DFT results

(0 0 1) monoclinic Ba2Bi2O2S3 surface (space group #12), half a layer of S termination above Bi by r2SCAN+rVV10 → surface energy per unit area 0.6 J/m²
sinoite (disilicon dinitride oxide), carbon at the silicon position by DD-RSH-CAM (remark: further charges may be stable) → (0/2-) CTL above the VBM 6.30 eV, (0/2-) CTL below the CBM 1.83 eV
Co2ZrAl (space group Fm-3m), neutral Co vacancy, Co-rich by r²SCAN → formation energy before relaxation 1.33 eV, change in net magnetic moment 1.9 μB
(0 0 1) tetragonal YPd2O4 surface (space group #88), half a layer of Pd termination above 2 O by r²SCAN → azimuthally averaged tensile surface stress -0.7 N/m
Bi14Mo5O36 (space group C2), (100) surface, ending in O over BiO and, on the other side, ending in BiO over O by r²SCAN → average surface energy 0.41 J/m², offset of occupied surface levels above the VB edge 0.11 eV, average of the principal surface stresses (mean of both faces, tension positive) -0.3 N/m
m-hafnium oxide, complex formed by an oxygen interstitial and tungsten at the hafnium position by r²SCAN (remark: W_Hf–O_i(+2) is lower with its parts further apart) → binding energy Eb for (W_Hf–O_i)^{2+} formed from W_Hf^{2+} + O_i^{0} (> 0 is attractive) -0.22 eV
monoclinic ZrO2 (space group P21/c), C on O's site next to Ca on Zr's site by PBE0 (remark: C_O(+6) may not be converged) → binding energy Eb for (C_O–Ca_Zr)^{4+} formed from C_O^{6+} + Ca_Zr^{2-} (> 0 is attractive) 3.09 eV
hexagonal La3CuGeS7 (space group #173), antisite germanium on the lanthanum sublattice, at the chemical potential limit most favorable to the defect by r2SCAN with HSE06 band edges → formation energy (charge +1, Fermi level at VBM) 1.23 eV, formation energy (charge 0, Fermi level at VBM) 1.71 eV, formation energy (charge -1, Fermi level at VBM) 2.36 eV
BaMn2Sn2 (space group I4/mmm), (103) surface, ending in Mn over Sn by r²SCAN → change in distance of the outermost Mn atoms from the slab midplane on relaxation -0.37 Å
(1 0 0) orthorhombic Sr2RuO5 surface (space group #62), 2 O termination above Sr (out of SrRu), O, Ru (out of SrRu) and SrO, from the bulk band edges by HSE → electron affinity χ 3.5 eV
MgGeP2 (space group I-42d), Ge on Mg's site by DD-RSH-CAM → (2+/+) CTL above the VBM 1.20 eV, (2+/+) CTL below the CBM 1.03 eV, (+/0) CTL above the VBM 1.45 eV, donor ionization energy (+/0) 0.78 eV
(1 0 0) cubic Gd3ScO surface (space group #221), Gd2O termination above GdSc by r²SCAN → electron work function 2.7 eV
triclinic SrSc2(SeO3)4 (space group #2), strontium interstitial by r2SCAN with HSE06 band edges (remark: further charges may be stable) → zero-phonon line energy E_ZPL for capture of a hole by the defect with charge 0 2.84 eV, Franck–Condon shift for hole capture at charge 0 0.96 eV, average phonon energy for hole capture in charge state 0 66 meV, classical activation energy for non-radiative capture of a hole by the defect with charge 0 0.93 eV, PL peak position for radiative hole capture by the 0 charge state 1.89 eV, PL FWHM (300 K, hole capture, initial charge 0) 0.64 eV
(1 1 0) tetragonal HgCd4O5 surface (space group #87), half a layer of HgO termination above CdO by r²SCAN → azimuthally averaged tensile surface stress 2.0 N/m
orthorhombic Ir4ZnB3 (space group #47) by r²SCAN → dNN(Ir–B) 2.11 Å, dNN(Ir–Zn) 2.76 Å
(1 0 0) tetragonal In2IrO6 surface (space group #136), O termination above 2 O by r²SCAN → magnetization integrated within the sphere around each topmost Ir atom 0.21 μB